Computed values

FeB-type TiSi in Pnma, Sb at the Ti position, 1 out of 16; r²SCAN; density of states within about 0.4 eV of the Fermi level: 0.452 states/eV per atom
Ba₂UCoO₆ in Fm3̄m; r²SCAN (remark: doubtful); density of states within about 0.4 eV of the Fermi level: 0.453 states/eV per atom; spin polarisation near the Fermi level: -77.48 %
TiIrAl3 in Pm-3m; OFR2; density of states within about 0.4 eV of the Fermi level: 0.684 states/eV per atom; spin polarisation near the Fermi level: 42.79 %; largest spin moment on one atom: 0.798 μB
ordered Sn₀.₅Ge₀.₂₅Si₀.₂₅ in P6̄m2, neutral Li in an interstitial position, 32-atom supercell; r2SCAN+rVV10; density of states within about 0.4 eV of the Fermi level: 0.193 states/eV per atom
Mo, Ti at a substitutional site, 1 out of 32; TPSS; density of states within about 0.4 eV of the Fermi level: 0.622 states/eV per atom
Hf₄S₃Se₃Te₂ in P3m1; LDA; density of states within about 0.4 eV of the Fermi level: 0.232 states/eV per atom
ScGe₃ in P6₃/mmc; r²SCAN; density of states within about 0.4 eV of the Fermi level: 0.449 states/eV per atom
In₃GaP₂Sb₂ in R3m, Zn at the Ga position, 1 out of 4; r²SCAN; density of states within about 0.4 eV of the Fermi level: 0.120 states/eV per atom
Sc4AsSbBi2 in P2/m, S substituting for Sb, 1 in 4; PBEsol; density of states within about 0.4 eV of the Fermi level: 0.313 states/eV per atom
Sn₄Ge₃ in P1, neutral Li in an interstitial position, 28-atom supercell; r²SCAN; density of states within about 0.4 eV of the Fermi level: 0.129 states/eV per atom
Sr2YRh4Sb3 in P-4m2, neutral Sr-on-Rh antisite (site 3 of 3), 30-atom cell; PBEsol (remark: doubtful: the average over energy may be far from the value at the Fermi level itself, and can even change the other way); density of states within about 0.4 eV of the Fermi level: 0.609 states/eV per atom
Ti4TaAl2C3 in R3m; r²SCAN; density of states within about 0.4 eV of the Fermi level: 0.326 states/eV per atom
W₇Cr₆ in R3̄m; HSE06; density of states within about 0.4 eV of the Fermi level: 0.728 states/eV per atom
Pd₂Si in P4/nmm, neutral Si monovacancy, 24-atom supercell; r²SCAN; density of states within about 0.4 eV of the Fermi level: 0.291 states/eV per atom
Mg3Co4Si4 in I-43m; MS-B86bl; density of states within about 0.4 eV of the Fermi level: 0.420 states/eV per atom
ordered Sn₀.₅Ge₀.₅ in R3m, neutral Sn monovacancy (site 4 of 7), 42-atom supercell; PBEsol; density of states within about 0.4 eV of the Fermi level: 0.237 states/eV per atom
1T-PdSe₂, neutral Pd monovacancy, 27-atom supercell; HSE06; density of states within about 0.4 eV of the Fermi level: 0.338 states/eV per atom
RuAg₆IrPd in Imm2; PBEsol; density of states within about 0.4 eV of the Fermi level: 0.745 states/eV per atom; spin polarisation near the Fermi level: -17.45 %; largest spin moment on one atom: 1.404 μB; energy of mixing from RuAg6Pd2 and RuAg6Ir2 in the Immm structure: -2.714 meV/atom
Co5B2Si in Fmmm, Pt substituting for Co (3-fold site), 1 in 20; AM05; density of states within about 0.4 eV of the Fermi level: 1.046 states/eV per atom; spin polarisation near the Fermi level: -21.42 %; net spin moment of the cell: 6.27 μB; largest spin moment on one atom: 0.531 μB
WB₂ in R3̄m; PBEsol; density of states within about 0.4 eV of the Fermi level: 0.275 states/eV per atom
CaPdIn₆ in P4/mmm; PBEsol; density of states within about 0.4 eV of the Fermi level: 0.337 states/eV per atom
FrCrN₂ in Fd3̄m, Mo at the Cr position, 1 out of 8; PBEsol; density of states within about 0.4 eV of the Fermi level: 0.418 states/eV per atom
BaPt₂As₂ in I4/mmm, Si at the As position, 1 out of 10; PBEsol; density of states within about 0.4 eV of the Fermi level: 0.474 states/eV per atom
Cu₃PS₄ in P4̄3m, neutral S-on-P antisite, 32-atom supercell; r²SCAN; density of states within about 0.4 eV of the Fermi level: 0.367 states/eV per atom
SrRhGe3 in I4mm; PBEsol; density of states within about 0.4 eV of the Fermi level: 0.380 states/eV per atom
Ba2Mg6Ge3 in P31m, Si substituting for Ge, 1 in 9; MS-PBEl (remark: doubtful: the cell isn't fully relaxed); density of states within about 0.4 eV of the Fermi level: 0.364 states/eV per atom
Nb₃V₈Al in P3m1; HSE06; density of states within about 0.4 eV of the Fermi level: 0.831 states/eV per atom
Mg₄AuCu in I422; optB88-vdW; density of states within about 0.4 eV of the Fermi level: 0.354 states/eV per atom
Sr₂ZnGa₃Al₄ in P4̄m2, Cd at the Ga position (4-fold site), 1 out of 12; TM; density of states within about 0.4 eV of the Fermi level: 0.268 states/eV per atom
WAl₅ in P1̄, neutral Al monovacancy (next to 9 Al and 3 W), 36-atom supercell; PBEsol; density of states within about 0.4 eV of the Fermi level: 0.206 states/eV per atom
GeSi6C in R3m, Ga substituting for Ge, 1 in 4; HSE06; density of states within about 0.4 eV of the Fermi level: 0.103 states/eV per atom
RhZnSb in F-43m, neutral Zn vacancy, 24-atom cell; HISS; density of states within about 0.4 eV of the Fermi level: 0.415 states/eV per atom